The reaction MoO2(acac)2 → MoO(acac)2* + O* (MoO2(acac)2 = bis(acetylacetonato)dioxomolybdenum) at a full inhibitor layer of acetylacetone (enol) (bound by Hacac → C5H7O2* + ½ H2; 2.7 per nm²) on bare (110) face of tungsten (surface cell area 1.48 nm², p = 10 Pa) was studied in transition-state theory on rev-vdW-DF2//r²SCAN+rVV10 (remark: not checked against measurements; from a constrained structure, not a true saddle; other bonds change too; the inhibitors move aside, over an unknown barrier; the product can fall back, so it assumes a further step that takes 1 s; the top may be a constrained point on the way into the layer; with estimated vibrations), where its lg(r_net / s⁻¹) per site, competing pathways excluded, T = 150 °C equals -8.9, its lg(r_net / s⁻¹) per site, competing pathways excluded, T = 250 °C equals -11.0 and its lg(r_net / s⁻¹) per site, competing pathways excluded, T = 350 °C equals -12.3.
The reaction SiH3(nBu) → SiH2(nBu)* + H* (with one of the surface's OH pulled off it and onto the Si in the product's settled form, so that the unit has no bond to the surface; SiH3(nBu) = butylsilane) on a-HfO2 (6.7 OH/nm²) (surface cell area 1.19 nm², p = 10 Pa) was studied in transition-state theory on ωB97M-V//r²SCAN+rVV10 (remark: r2SCAN+rVV10 missed its lab check on sticking probabilities; a product has no bond to the surface, and might desorb; one patch of a glass that a learned potential made; the product can fall back, so it assumes a further step that takes 1 s; with estimated vibrations), where its lg(r_net / s⁻¹) per site, competing pathways excluded, T = 150 °C equals -12.6, its lg(r_net / s⁻¹) per site, competing pathways excluded, T = 250 °C equals -13.1, its lg(r_net / s⁻¹) per site, competing pathways excluded, T = 350 °C equals -13.5 and its lg(r_net / s⁻¹) per site, competing pathways excluded, T = 450 °C equals -13.7.
Within transition-state theory on optB88-vdW//r²SCAN+rVV10, the reaction SiH3(NSi2H6) → SiH2(NSi2H6)* + H* on bare TiN(100) surface (surface cell area 1.16 nm², p = 10 Pa) (remark: r2SCAN+rVV10 missed its lab check on sticking probabilities; assumes that the H is carried off) is found to have a lg(r_net / s⁻¹) per site, competing pathways excluded, T = 150 °C of 1.8, a lg(r_net / s⁻¹) per site, competing pathways excluded, T = 250 °C of 2.3, a lg(r_net / s⁻¹) per site, competing pathways excluded, T = 350 °C of 1.4 and a lg(r_net / s⁻¹) per site, competing pathways excluded, T = 450 °C of 0.8.
The reaction CoCp2 → C10H9Co* + H* (by C-H scission; CoCp2 = bis(cyclopentadienyl)cobalt) at a full inhibitor layer of bis(dimethylamino)dimethylsilane (bound by SiMe2(NMe2)2 → SiC6H17N2* + ½ H2; 1.9 per nm²), less one molecule per cell, on bare (0001) face of ruthenium (surface cell area 1.57 nm², p = 10 Pa) was studied in transition-state theory on rev-vdW-DF2//r²SCAN+rVV10 (remark: not checked against measurements; assumes that the H is carried off; with estimated vibrations), where its lg(r_net / s⁻¹) per site, competing pathways excluded, T = 150 °C equals 4.3, its lg(r_net / s⁻¹) per site, competing pathways excluded, T = 250 °C equals 4.2 and its lg(r_net / s⁻¹) per site, competing pathways excluded, T = 350 °C equals 4.2.
The reaction MoOF3* + H2 → MoHF3(OH)* on a-Al2O3 (7.2 OH/nm²) bearing O-MoOF3* from O-H* + MoOF4 → O-MoOF3* + HF (surface cell area 1.11 nm², p = 10 Pa) was studied in transition-state theory on ωB97M-V//r²SCAN+rVV10 (remark: not checked against measurements; a lower path may exist; one patch of a glass that a learned potential made; the product can fall back, so it assumes a further step that takes 1 s; the slab has a lower form; with estimated vibrations), where its lg(r_net / s⁻¹) per site, competing pathways excluded, T = 150 °C equals -23.8, its lg(r_net / s⁻¹) per site, competing pathways excluded, T = 250 °C equals -20.6, its lg(r_net / s⁻¹) per site, competing pathways excluded, T = 350 °C equals -19.2 and its lg(r_net / s⁻¹) per site, competing pathways excluded, T = 450 °C equals -18.2.
The reaction O-H* + MoCl5 → O-MoCl4* + HCl on amorphous Si2N2O with 1.7 NH2, 3.4 OH and 3.4 NH per nm² (1.18 nm² cell, gas at 10 Pa) was studied in transition-state theory on rev-vdW-DF2//r²SCAN+rVV10 (remark: this method missed its lab check on sticking probabilities; includes a surface proton's move; its edge-sharing tetrahedra may be unusually reactive; one patch of a glass that a learned potential made; the products lie above the transition state; the saddle may be that of another motion; the slab has a lower form), where its lg(r_net / s⁻¹) per site, competing pathways excluded, T = 150 °C equals 1.6, its lg(r_net / s⁻¹) per site, competing pathways excluded, T = 250 °C equals 3.8, its lg(r_net / s⁻¹) per site, competing pathways excluded, T = 350 °C equals 4.1 and its lg(r_net / s⁻¹) per site, competing pathways excluded, T = 450 °C equals 3.9.
The reaction [C4H9S]* + Ru(EtCp)2 → EtCp* + [C4H9S]Ru(EtCp) (Ru(EtCp)2 = bis(ethylcyclopentadienyl)ruthenium) at a full inhibitor layer of butanethiol (bound by BuSH → C4H9S* + H*; 0.7 per nm²) on a-SiO2 in the dried state (surface concentration of free OH: 1.4/nm²) with Si sites that are strained and exposed (surface cell area 1.45 nm², p = 10 Pa) was studied in transition-state theory on rev-vdW-DF2//r²SCAN+rVV10 (remark: not checked against measurements; from a constrained structure, not a true saddle; one patch of a glass that a learned potential made; the slab has a lower form; with estimated vibrations), where its lg(r_net / s⁻¹) per site, competing pathways excluded, T = 150 °C equals -29.2, its lg(r_net / s⁻¹) per site, competing pathways excluded, T = 250 °C equals -24.2 and its lg(r_net / s⁻¹) per site, competing pathways excluded, T = 350 °C equals -20.8.
The reaction Hf(MeCp)2Me2 → C14H19Hf* + H* (by C-H scission; Hf(MeCp)2Me2 = dimethylbis(methylcyclopentadienyl)hafnium) at a full inhibitor layer of butanethiol (bound by BuSH → C4H9S* + ½ H2; 6.1 per nm²), less one molecule per cell, on bare Cu(111) (1.48 nm² cell, gas at 10 Pa) was studied in transition-state theory on optB88-vdW//r²SCAN+rVV10 (remark: not checked against measurements; a product has no bond to the surface, and might desorb; an unconfirmed saddle; assumes that the H is carried off; with estimated vibrations), where its lg(r_net / s⁻¹) per site, competing pathways excluded, T = 150 °C equals -25.8, its lg(r_net / s⁻¹) per site, competing pathways excluded, T = 250 °C equals -21.0 and its lg(r_net / s⁻¹) per site, competing pathways excluded, T = 350 °C equals -17.7.
Within transition-state theory on rev-vdW-DF2//r²SCAN+rVV10, the reaction N-H* + Ru(EtCp)(NC4H4) → N-Ru(EtCp)* + pyrrole (Ru(EtCp)(NC4H4) = (ethylcyclopentadienyl)(pyrrolyl)ruthenium) on amorphous Si3N4 with 4.3 NH2 and 4.3 NH per 100 Å² of surface (surface cell area 1.16 nm², p = 10 Pa) (remark: this method missed its lab check on sticking probabilities; an upper limit; its edge-sharing tetrahedra may be unusually reactive; one patch of a glass that a learned potential made; the slab has a lower form) is found to have a lg(r_net / s⁻¹) per site, competing pathways excluded, T = 150 °C of -5.6, a lg(r_net / s⁻¹) per site, competing pathways excluded, T = 250 °C of -4.8, a lg(r_net / s⁻¹) per site, competing pathways excluded, T = 350 °C of -4.3 and a lg(r_net / s⁻¹) per site, competing pathways excluded, T = 450 °C of -3.9.
Within transition-state theory on r²SCAN+rVV10, the reaction [C5H4N]* + MoO2Cl2 → Cl* + [C5H4N]MoO2Cl* at a full inhibitor layer of pyridine (bound by pyridine → C5H4N* + ½ H2; 5.2 per nm²) on clean distorted cubic-phase TaN(100) (surface cell area 1.54 nm², p = 10 Pa) (remark: not checked against measurements; a higher saddle may lie on the way; from a constrained structure, not a true saddle; the adsorbed precursor is ionized, so this holds only at about one per cell; the ideal slab's distortion is peculiar to this cell; the product can fall back, so it assumes a further step that takes 1 s; the reference layer relaxed to a lower form; the top is only an upper limit; the top may be a constrained point on the way into the layer; with estimated vibrations) is found to have a lg(r_net / s⁻¹) per site, competing pathways excluded, T = 250 °C of -29.3, a lg(r_net / s⁻¹) per site, competing pathways excluded, T = 400 °C of -26.1 and a lg(r_net / s⁻¹) per site, competing pathways excluded, T = 550 °C of -24.1.